HSE06 gives a substitutional Ca impurity at the Hf site next to a H interstitial in monoclinic HfO2 (P2_1/c) (charge 0, spin 1/2, about C1 symmetry, nucleus: O with 2 Hf at 2.07 to 2.12 Å, 1 O at 2.31 Å and 1 Ca at 2.48 Å, with the most spin) (remark: this charge is never the stable one) a smallest-magnitude principal value of the ¹⁷O hyperfine tensor of 42.6 MHz, a ¹⁷O principal hyperfine coupling constant (middle by magnitude) of 44.4 MHz, a largest-magnitude principal value of the ¹⁷O hyperfine tensor of -251 MHz and a core-polarisation term of the isotropic ¹⁷O HFCC of 84.2 MHz.
HSE06 predicts that a substitutional Nb impurity at the Zr site in monoclinic ZrO2 (P2_1/c) (charge 0, spin 1/2, about C1 symmetry, nucleus: O with 2 Zr at 2.07 to 2.08 Å and 1 Nb at 2.08 Å, 2.08 Å from the atom with the most spin) has a smallest-magnitude principal value of the ¹⁷O hyperfine tensor of -1.73 MHz, a ¹⁷O principal hyperfine coupling constant (middle by magnitude) of 4.18 MHz, a largest-magnitude principal value of the ¹⁷O hyperfine tensor of 4.79 MHz and a core-polarisation term of the isotropic ¹⁷O HFCC of -0.17 MHz.